an O vacancy near the interface of amorphous Y2O3 on amorphous SiO2, 3.0 Å into the amorphous SiO2 from interface 1, at a site bonded to 2 Si | hybrid DFT (HSE06) (remark: one site in one model; a metastable level; a nearby site is lower; a lower state of another sort isn't counted; includes a wider rearrangement of the stack; not converged with the cell's size; this method missed its lab check; includes rebonding) | total mass-weighted displacement, +2/+1 21.2 amu^½ Å
wurtzite GaN in P63mc, Al on Ga's site next to interstitial N, charge +1, Cs symmetry, local vibrational mode: the 3rd highest of 6 | DFT (r2SCAN) (remark: may lie within the host's longitudinal optical band) | harm. freq. 760 cm^-1
MoS2, 6 layers, stacked AbA BcB CaC BcB CaC BcB, stacking listed bottom to top, anions in uppercase | HSE06 on r2SCAN+rVV10 geometries (remark: not checked against measurements) | ⟨φ⟩_2 − ⟨φ⟩_1 (layer averages of the electrostatic potential at the atoms, numbered from the lowest layer) -42.8 mV | ⟨φ⟩_3 − ⟨φ⟩_2 (layer averages of the electrostatic potential at the atoms, numbered from the lowest layer) -50.0 mV | ⟨φ⟩_4 − ⟨φ⟩_3 (layer averages of the electrostatic potential at the atoms, numbered from the lowest layer) 49.9 mV | ⟨φ⟩_5 − ⟨φ⟩_4 (layer averages of the electrostatic potential at the atoms, numbered from the lowest layer) -49.9 mV | ⟨φ⟩_6 − ⟨φ⟩_5 (layer averages of the electrostatic potential at the atoms, numbered from the lowest layer) 41.8 mV
N2O adsorbed on Ru(0001) with a precoverage of 9.8 CO nm⁻², slab cell with a surface area of 1.02 nm² | rev-vdW-DF2 | adsorbate net charge from Bader charge analysis -0.02 e | adsorbate-induced work function change -0.20 eV | wavenumber of the stiffest harmonic adsorbate mode 2339 cm^-1
hydroxylated hexagonal La2O3(0001) at a coverage of 10.0 OH per nm², reaction O-H* + O-Ta(NtBu)(NEt2)2* → (O)2Ta(NtBu)(NEt2)* + HNEt2 (later ligand exchange; following O-H* + Ta(NtBu)(NEt2)3 → O-Ta(NtBu)(NEt2)2* + HNEt2; the grafted Ta is bonded to one O and one OH of the surface), in-plane supercell area 1.20 nm² | r2SCAN+rVV10 (remark: may be largely strain; other bonds change too) | change in zero-point energy on reaction to the separated products 0.06 eV
amorphous ternary oxide containing gallium and zinc in a mole ratio of 5 to 1, O atom (neighbours Ga at 1.85 Å (which has 4 O), Ga at 1.87 Å (4 O), Zn at 2.00 Å (4 O); 2.5 Å from the defect) at an O vacancy holding one H (charge +1; as H on metal; the missing O was bonded to 2 Ga and 1 Zn; nearest metals Ga at 1.7 Å, Zn at 2.0 Å, Ga at 2.5 Å, Ga at 2.8 Å and Ga at 3.2 Å) | r2SCAN ΔSCF (remark: not checked against measurements; a learned potential made the glass; without the cell's charged background, about 0.2 eV higher per unit of positive charge) | O 1s core-level binding energy shift relative to the O average in the defect-free film 0.40 eV
surface reaction CH3CH2OH* → CH3CHOH* + H* over Ir(111) at a Me-amd coverage of 2.5 per nm², 1.61 nm² cell, Me-amd: N,N'-dimethylacetamidinate | RPBE//rev-vdW-DF2 (remark: not checked against measurements) | ΔE_r (each adsorbed species calculated separately) 0.56 eV
wurtzite AlN in P63mc, Mg on Al's site next to Zr on Al's site, charge 0, atom: Zr with 5 N at 1.99 to 2.90 Å, part of the defect | r2SCAN ΔSCF (remark: such values missed their lab check, which had only other elements) | Zr 3d XPS chemical shift vs. Zr on the Al site (q = +1) -0.64 eV | Zr 3d BE shift due to initial-state effects, relative to the Zr-on-Al defect at q = +1 -0.63 eV | final-state screening term in ΔE_B(Zr 3d) relative to Zr_Al(q = +1) -0.01 eV
H interstitial at Si3N4/polar GaN interfaces, GaN side of interface 1 ((0001) Ga face, adjoining Si3N4), distance 2.3 Å, bonded neighbors 1 N for charge +1 and 2 Ga for charge -1 | HISS (remark: one site in one model; the same calculation in HSE06 missed its lab check) | effective U for charge state 0 -2.03 eV
GaAl3P4 in P-43m, point defect Be_Al, ordered alloy, elemental reference states for all atomic chemical potentials | r2SCAN with HSE06 band edges (remark: not checked against measurements) | energy of defect formation with the Fermi level at the gap centre 1.09 eV | favored charge state for the Fermi level at the gap center -1 e
monoclinic HfO2(-111) hydroxylated to 2.3 bridged and 2.3 terminal OH groups/nm², Si atom (in C4H12NSi; bonded to 2 H and N, and to O of the surface) of the adsorbed product of the step O-H* + SiH2(NEt2)2 → O-SiH2(NEt2)* + HNEt2, adsorbed at a surface density of 0.76 × 10¹⁴ per cm² | r2SCAN on r2SCAN+rVV10 geometries (remark: the product may have lower forms) | Bader atomic charge q(Si) in the electronic ground state 2.90 e | Bader charge on Si in the core-hole state, including the charge of the hole 2.46 e | ΔN_Bader of the adsorbate (core-hole state minus ground state, overestimates charge transfer) 0.34
a-In-W-Zn-O (In:W:Zn = 3:1:2) containing an H_i defect, charge -1, hydroxyl O bonded to Zn at 2.06 Å and In at 2.18 and 2.34 Å, next O at 1.74 Å from H | DFT (r2SCAN) (remark: a learned potential made the glass; this method's wavenumbers just missed their lab check) | harmonic O-H stretching frequency 3147 cm^-1 | O-H bond length 0.993 Å | q_Bader(H) 0.61 e